[PBEsol] Mo5W (C2/m), +3% isotropic strain within the (100) plane: density of states within about 0.2 eV of the Fermi level = 0.592 states/eV per atom, energy relative to the unstrained cell = 37.01 meV/atom, mean in-plane stress, positive in tension = 12.62 GPa
[PBE] Ni2In-type GeMnNi, -2% isotropic strain within the (0001) plane: density of states within about 0.2 eV of the Fermi level = 0.651 states/eV per atom, spin polarisation near the Fermi level = -9.44 %, largest spin moment on one atom = 2.726 μB, energy relative to the unstrained cell = 10.60 meV/atom, mean in-plane stress, positive in tension = -7.019 GPa
[PBE+D3(BJ)] ordered In0.5Ga0.5O (R3m): density of states within about 0.2 eV of the Fermi level = 0.122 states/eV per atom
[r2SCAN] Al5Ni (C2/m), -4.5% uniaxial strain parallel to [100]: density of states within about 0.2 eV of the Fermi level = 0.321 states/eV per atom, energy relative to the unstrained cell = 12.01 meV/atom, uniaxial stress, positive in tension = -6.451 GPa
[TPSS] AlN2W (P3m1), +2.4% isotropic strain within the (0001) plane: density of states within about 0.2 eV of the Fermi level = 0.712 states/eV per atom, mean Fermi velocity = 2.283 10⁵ m/s
[PBEsol] Ag3Cu3Sn2 (Pmm2), biaxially strained by +2% in the (001) plane, cell otherwise fixed: density of states within about 0.2 eV of the Fermi level = 0.265 states/eV per atom, mean in-plane stress, positive in tension = 4.234 GPa
[PBE+D3(BJ)] gray tin (Sn) (remark: doubtful): density of states within about 0.2 eV of the Fermi level = 0.061 states/eV per atom
[RPBE] HfZr2Ti2N5 (R-3m), -1% uniaxial strain along [0001]: density of states within about 0.2 eV of the Fermi level = 0.350 states/eV per atom